Computed values

crystal  symmetry  method  remark  ΔH_mix relative to Zr₃TaC (Pm3̄m) and Ge₃TaC (Pm3̄m) [meV per atom]
Zr₃Ge₃Ta₂C₂  #69  hybrid DFT (HSE06)  doubtful: the cell and its end members may not have kept one structure  -126.4